First-principles data

B20 NiSi, Ni-site Co, 1/16 substitution | LAK (remark: doubtful: the average over energy may be far from the value at the Fermi level itself, and can even change the other way) | density of electronic states g(E) within roughly 0.4 eV on either side of the Fermi level 0.311 states/eV per atom
UFe2P2 (P4/nmm) | AM05 (remark: doubtful: the average over energy may be far from the value at the Fermi level itself, and can even change the other way) | density of electronic states g(E) within roughly 0.4 eV on either side of the Fermi level 1.424 states/eV per atom
Pd1 Pt1 Se1 Te3, neutral missing Se atom in a sheet, calculated in a cell of 24 atoms | BEEF-vdW | density of electronic states g(E) within roughly 0.4 eV on either side of the Fermi level 0.450 states/eV per atom
Ta5Ge (Cmmm) | DFT-PBEsol | density of electronic states g(E) within roughly 0.4 eV on either side of the Fermi level 0.812 states/eV per atom
Cu2 In1 Pd1 (P4/mmm), neutral Pd antisite on the In site, calculated in a cell of 32 atoms | TM | density of electronic states g(E) within roughly 0.4 eV on either side of the Fermi level 0.342 states/eV per atom
In1 Pd12 Y3 (P4/mmm), neutral missing Y atom (site 1 of 2), calculated in a cell of 32 atoms | DFT-PBEsol | density of electronic states g(E) within roughly 0.4 eV on either side of the Fermi level 0.763 states/eV per atom
Ir1 Mo1 Ru1 W1 (Pmmm), neutral Ru antisite on the Mo site, calculated in a cell of 32 atoms | r2SCAN+SOC | density of electronic states g(E) within roughly 0.4 eV on either side of the Fermi level 0.734 states/eV per atom
Pt2 Ru1 Sc3 (P4/mmm), neutral Ru antisite on the Pt site, calculated in a cell of 24 atoms | DFT-HSE06 | density of electronic states g(E) within roughly 0.4 eV on either side of the Fermi level 0.312 states/eV per atom
ScIr3B2 (P6/mmm), Mg substituting for Sc, 25% Mg | HSE03 (remark: doubtful: the cells may differ in a second way, such as a distortion that only some of them made, so their differences needn't come from the stated change) | density of electronic states g(E) within roughly 0.4 eV on either side of the Fermi level 0.143 states/eV per atom
Ba8La (I4/mmm), neutral Ba vacancy (next to 11 Ba and 1 La), 27-atom cell | r2SCAN+SOC | density of electronic states g(E) within roughly 0.4 eV on either side of the Fermi level 1.827 states/eV per atom
Ti4C2AsP (P-6m2) | optPBE-vdW | density of electronic states g(E) within roughly 0.4 eV on either side of the Fermi level 0.545 states/eV per atom
Fe2 Ni5 Pt1 (R3m), Fe-site Ru (next to 6 Fe and 6 Ni), x_Ru = 12.5% | DFT-r2SCAN | density of electronic states g(E) within roughly 0.4 eV on either side of the Fermi level 0.959 states/eV per atom | spin polarisation in the vicinity of the Fermi level -67.18 % | total magnetic moment per cell 37.19 μ_B | largest local magnetic moment (spin contribution) 3.063 μ_B